With PET-OMat-S (machine-learned potential), we obtain for the Ti$_3$Mo$_2$Pt (110) surface (space group P4/mmm) (4.4-Å-thick slab) a surface energy γ of 1.99 J m-2.
Calculations on neutral V$_{\mathrm{K}}$ in KBa$_2$BiO (space group P4/mmm) (40-site supercell, all Δμ = 0 relative to the elemental phases) with PET-OMat-S (machine-learned potential) yield a defect formation enthalpy ΔH$_f$ of 0.89 eV.
With GGA-PBEsol, we obtain for the Rh$_2$CoSb (100) surface (space group I4/mmm) (5.9-Å-thick slab) a theoretical band gap of 0.00 eV.
Calculations on Ta5Ru (space group P4/mmm) with r²SCAN+SOC yield a density of states N(E) averaged over approximately E$_F$ ± 0.2 eV of 0.714 states/eV per atom.
With HSE, we obtain for Rh substituting for Sn in SrSnO3 (space group Imma) (12.5% Rh) a theoretical electronic gap between occupied and empty levels of 1.804 eV, a total spin moment per cell of 1 Bohr magnetons and a largest local spin magnetic moment μ$_{spin}$ of 0.650 Bohr magnetons.
With sX-LDA, we obtain for ordered MgAl$_{0.5}$In$_{1.5}$Te$_4$ (space group C2) (remark: doubtful: it includes the strain energy of another functional's geometry) an excess enthalpy over a mechanical mixture of Ama2 MgAl$_2$Te$_4$ and Ama2 MgIn$_2$Te$_4$ of -0.858 meV atom⁻¹.
Calculations on a (110)-oriented film of Sr$_2$PdCuAs$_4$ (~8 Å thick, indexed on the ordered crystal's axes) with optB88-vdW yield a density of states N(E) averaged over approximately E$_F$ ± 0.2 eV of 0.456 states/eV per atom.
With AM05, we obtain for NbSiSb (space group P4/nmm) (remark: doubtful: it includes the strain energy of another functional's geometry) a formation enthalpy of -0.51 eV atom⁻¹.